{"formula": "CoPt2Ni9", "sg": "P4/mmm, tetragonal", "case": "+1.6% [100] uniaxial strain, lateral dimensions fixed", "xc": "SevenNet-0 (machine-learned potential)", "ΔE vs. the undeformed cell [meV/atom]": 2.566, "uniaxial stress (tension positive) [GPa]": 4.354}
{"formula": "C4H4N8", "sg": "P21/c", "case": "at 6 GPa", "xc": "HSE06+D3(BJ)", "conduction-band effective mass [m_0]": 1.24}